| Formula | Space group | Case | Theory | Result | measured |
|---|---|---|---|---|---|
| Ta3Ni3OsB | Cmcm | - | GGA-PBE | net moment 0.00 μB per atom | - |
| AgHgSCl | P2/m | - | r²SCAN+rVV10 | volume 24.1 Å³ per atom | - |
| MnZrV2O8 | I-4m2 | element: Mn | PBEsol+U+V (U and V by linear response) | largest moment of an atom by PBEsol+U+V 4.28 μB | - |
| VMoO5 | P4/n | - | r²SCAN+U | theoretical least direct gap 1.56 eV | optical gap = 0.9 eV (direct allowed plot, lower of two edges, photoacoustic spectroscopy) |
| VFeP | Pnma | no spin | r²SCAN | density 6.81 g/cm³; cohesive energy 4.95 eV/atom; states at Fermi level 0.328 per eV per atom | - |
| Cs3TlTeS | Pmn2_1 | - | GGA-PBE | density 4.63 g/cm³; energy above competing phases -27 meV/atom; cohesive energy 2.50 eV/atom | - |
| KNaPrTaO5 | P4/nmm | - | r²SCAN+rVV10 | density 5.68 g/cm³; energy above competing phases -17 meV/atom | - |
| CuZn2AlSe4 | I-42m | - | r²SCAN | theoretical band gap 1.47 eV | - |